First-principles data

a free-standing (001) film of 6 cation layers cut from anatase (I41/amd) TiO2, 2×2 cell, with 6 H2O taken up on each face per 57 Å² cell
functional: r2SCAN on r2SCAN+rVV10 geometries
remark: not checked against measurements; these methods wrongly put other TiO2 phases below rutile
E_rel (refs. bulk P42/mnm rutile and free H2O, 0 K): -178.3 meV per cation
excess energy of the underlying bulk polymorph over bulk rutile (P42/mnm): -42.5 meV per cation